First-principles data

We ran HSE06 on trigonal Zn₈Ag₃Sc (space group P3m1, No. 156) (remark: doubtful) and found that its mixing enthalpy with respect to P63/mmc ScZn₂ and P63/mmc AgZn₂ is -10.84 meV per atom. We ran LDA on Cd substituting for In in InSnBr3 (space group R3c) (1 in 6) (remark: doubtful: it includes the strain energy of another functional's geometry) and found that its substitution energy E_sub is 1.23 eV. When orthorhombic In₂Y₃N₅ (space group Immm, No. 71) is calculated with r2SCAN, the mean atomic volume is 13.9 A^3/atom. When Tl substituting for In (site 2 of 3) in In3Ga2Al3P8 (space group Cm) (1 in 6) is calculated with vdW-DF2, the theoretical width of the largest electronic gap close to E_F is 1.242 eV and the theoretical electronic gap between occupied and empty levels is 1.242 eV. When the (010) surface of Mg3RhGa2 (space group Immm) (8.8 Å film) is calculated with HISS, the theoretical bandgap energy is 0.00 eV. We ran HSE12 on a (100)-oriented surface of tetragonal Al₄RhIr₃ (space group I4/mmm, No. 139) (t_film = 10.6 Å) (remark: doubtful) and found that its electronic density of states near the Fermi level (within about 0.2 eV) is 0.219 states/eV per atom. We ran PBEsol on a (0001)-oriented surface of hexagonal Pt₃U (t_film = 7.4 Å) and found that its electronic density of states near the Fermi level (within about 0.2 eV) is 1.817 states/eV per atom, its spin polarisation of the electronic states near the Fermi level is 87.42 % and its largest on-site spin moment is 1.634 μB. We ran PBEsol on trigonal Cu₂Ru₃Ir (space group P3̄m1, No. 164) and found that its electronic density of states near the Fermi level (within about 0.4 eV) is 0.931 states/eV per atom. When monoclinic ordered Mg₀.₅Zn₀.₅SiSbAs (space group C2, No. 5) is calculated with HSE06, the mean nearest-neighbour (NN) distance of magnesium for a coordination number of 4 is 2.685 Å and the mean nearest-neighbour (NN) distance of zinc for a coordination number of 4 is 2.598 Å. When a neutral Zr-on-Pt antisite (next to 6 Al and 3 Zr) in ZrPtAl (space group P-62c) (36-atom cell, from the pure elements) is calculated with PBEsol, the energy of formation is 3.83 eV. We ran HSE06+D3 on orthorhombic AlGaS₃ (space group Cmc2₁, No. 36) and found that its a is 3.591 Å, its lattice parameter b is 18.75 Å, its unit-cell parameter c is 5.856 Å, its crystal density is 3.248 g/cm3, its mean NN distance is 2.275 Å and its average layer spacing d_avg is 9.377 Å. We ran LDA on the (110) surface of Mg2Sc3Cu (space group P4/mmm) (9.2 Å film) and found that its WF is 3.58 eV. We ran HSE06 on tetragonal Al₅Ir₄Nb (space group P4/mmm, No. 123) (remark: doubtful: it includes the strain energy of another functional's geometry) and found that its formation energy per atom is -1.02 eV per atom. We ran r2SCAN+rVV10 on a neutral Hf vacancy (8-fold site) in Hf2STe3 (space group C2/m) (36-atom cell) and found that its electronic density of states near the Fermi level (within about 0.4 eV) is 0.278 states/eV per atom. We ran r2SCAN+D3(BJ)-ATM on a neutral In vacancy defect in tetragonal InPO₄ (space group I4₁/amd, No. 141) (36-atom supercell, elemental reference states) (remark: doubtful: it includes the strain energy of another functional's geometry) and found that its energy of formation is 10.26 eV. When a (110)-oriented surface of tetragonal ordered InAs₀.₅Sb₀.₅ (space group I4̄2d, No. 122) (t_film = 6.7 Å) is calculated with LDA, the conduction band minimum below the vacuum level is 4.68 eV.